1. YRbTe₄ (#125): r²SCAN+rVV10 average Rb Bader charge 0.79 e, average Y Bader charge 1.82 e, average Te Bader charge -0.65 e